First-principles data

A Zn atom (bonded to 4 O; 3.60 Å from the defect) at an O vacancy holding two H (charge 0; as two H on metals; the missing O was bonded to 2 Ga and 2 Zn; nearest metals Ga at 2.2 Å, Ga at 2.4 Å, Zn at 2.5 Å, Zn at 2.6 Å and Ga at 3.6 Å) in amorphous gallium zinc oxide with an atomic Ga:Zn ratio of 2:1 was studied in r2SCAN (remark: not checked against measurements; a learned potential made the glass; with the core hole its sign may differ), where its initial-state Zn 1s core-level shift (CLS) from the mean Zn binding energy in the defect-free film equals -0.20 eV and its initial-state contribution to the Zn 1s binding energy shift, referenced to the same atom with no defect present equals 0.00 eV.
A Zn atom (bonded to 4 O; 3.55 Å from the defect) at interstitial H (charge -1; as H on metal; nearest metals In at 1.9 Å, In at 2.0 Å, In at 3.0 Å, Zn at 3.5 Å and Zn at 3.6 Å) in amorphous indium gallium zinc oxide with an atomic ratio of In:Ga:Zn = 2:1:3 was studied in r2SCAN (remark: not checked against measurements; a learned potential made the glass; usually not the lowest form at this charge; includes a lasting rearrangement of the glass; without the cell's charged background, about 0.2 eV higher per unit of positive charge; with the core hole its sign may differ), where its initial-state Zn 1s core-level shift (CLS) from the mean Zn binding energy in the defect-free film equals -0.18 eV and its initial-state contribution to the Zn 1s binding energy shift, referenced to the same atom with no defect present equals -0.01 eV.
Within r2SCAN, a Zn atom (bonded to 4 O; 3.82 Å from the defect) at an O vacancy (charge 0; the missing O was bonded to 4 Zn; nearest metals Zn at 1.7 Å, Zn at 1.8 Å, Zn at 2.0 Å, Zn at 3.1 Å and Zn at 3.3 Å) in amorphous gallium zinc oxide with an atomic Ga:Zn ratio of 1:2 (remark: not checked against measurements; a learned potential made the glass; with the core hole its sign may differ) is found to have an initial-state Zn 1s core-level shift (CLS) from the mean Zn binding energy in the defect-free film of -0.12 eV and an initial-state contribution to the Zn 1s binding energy shift, referenced to the same atom with no defect present of 0.07 eV.
Within r2SCAN, a Zn atom (bonded to 4 O; 3.52 Å from the defect) at interstitial H (charge -1; as H on metal; nearest metals Zn at 1.7 Å, Zn at 1.7 Å, Zn at 2.6 Å, Zn at 2.7 Å and Zn at 2.9 Å) in amorphous In-Zn oxide (In:Zn = 1:2) (remark: not checked against measurements; a learned potential made the glass; usually not the lowest form at this charge; includes a lasting rearrangement of the glass; without the cell's charged background, about 0.2 eV higher per unit of positive charge; with the core hole its sign may differ) is found to have an initial-state Zn 1s core-level shift (CLS) from the mean Zn binding energy in the defect-free film of 0.06 eV and an initial-state contribution to the Zn 1s binding energy shift, referenced to the same atom with no defect present of 0.06 eV.
A Zn atom (bonded to 4 O; to 5 O without the defect; 2.37 Å from the defect) at an O vacancy (charge 0; the missing O was bonded to 2 In, 1 Ga and 1 Zn; nearest metals In at 1.9 Å, Ga at 2.2 Å, Zn at 2.4 Å, In at 2.8 Å and Ga at 3.5 Å) in amorphous indium gallium zinc oxide with an atomic ratio of In:Ga:Zn = 2:3:1 was studied in r2SCAN (remark: not checked against measurements; a learned potential made the glass; with the core hole its sign may differ), where its initial-state Zn 1s core-level shift (CLS) from the mean Zn binding energy in the defect-free film equals 0.13 eV and its initial-state contribution to the Zn 1s binding energy shift, referenced to the same atom with no defect present equals 0.58 eV.
A Zn atom (with a share of the trapped electrons; neighbours O at 1.89, 1.90 and 2.01 Å; nearest metal In at 2.73 Å; 2.32 Å from the defect) at interstitial H (charge -1; as a hydroxyl; nearest metals Zn at 2.3 Å, Zn at 2.4 Å, Zn at 2.7 Å, In at 2.7 Å and In at 3.0 Å) in amorphous indium zinc oxide with an atomic In:Zn ratio of 2:1 was studied in r2SCAN (remark: not checked against measurements; a learned potential made the glass; it may ionize in a larger cell; metals trap two of the electrons, and in HSE06 such forms are almost never as stable as charge +1; without the cell's charged background, about 0.2 eV higher per unit of positive charge; with the core hole its sign may differ), where its initial-state Zn 1s core-level shift (CLS) from the mean Zn binding energy in the defect-free film equals 0.67 eV and its initial-state contribution to the Zn 1s binding energy shift, referenced to the same atom with no defect present equals 1.22 eV.
A Zn atom (bonded to 4 O; 2.95 Å from the defect) at an O vacancy holding one H (charge -1; as H on metal; the missing O was bonded to 1 Ga and 2 Zn; nearest metals Ga at 1.5 Å, Zn at 1.5 Å, Zn at 1.9 Å, Zn at 3.1 Å and Zn at 3.2 Å) in amorphous Ga-Zn oxide (Ga:Zn = 1:5) was studied in r2SCAN (remark: not checked against measurements; a learned potential made the glass; it may ionize in a larger cell; metals trap two of the electrons, and in HSE06 such forms are almost never as stable as charge +1; without the cell's charged background, about 0.2 eV higher per unit of positive charge; with the core hole its sign may differ), where its initial-state Zn 1s core-level shift (CLS) from the mean Zn binding energy in the defect-free film equals 0.08 eV and its initial-state contribution to the Zn 1s binding energy shift, referenced to the same atom with no defect present equals -0.12 eV.
Within r2SCAN, a Zn atom (bonded to 4 O; 2.69 Å from the defect) at an O vacancy holding two H (charge +2; as one H on metal and a hydroxyl; the missing O was bonded to 2 In and 2 Zn; nearest metals Zn at 1.8 Å, In at 2.4 Å, In at 2.4 Å, Zn at 2.8 Å and Zn at 3.6 Å) in amorphous In-Zn oxide (In:Zn = 1:5) (remark: not checked against measurements; a learned potential made the glass; without the cell's charged background, about 0.2 eV higher per unit of positive charge; with the core hole its sign may differ) is found to have an initial-state Zn 1s core-level shift (CLS) from the mean Zn binding energy in the defect-free film of 0.48 eV and an initial-state contribution to the Zn 1s binding energy shift, referenced to the same atom with no defect present of 0.34 eV.